{"compound": "Ga1 In1 O4 Zn1", "space_group": "P2/m", "system": "substitutional Ir impurity at the Ga site (IrGa), Ga and Zn ordered in rows, charge +1, spin 1/2, about Cs symmetry, nucleus: Ir with 5 O at 1.89 to 2.06 Å, part of the defect and with the most spin", "method": "DFT-HSE06", "remark": "transition-metal guests' couplings missed their lab check; the orbital term is left out, and may be large; the isotropic part lacks core polarization; in a test radical the isotropic part was over 25% off the all-electron value", "axial ¹⁹³Ir hyperfine coupling b (A∥ = a + 2b) [MHz]": -24.6}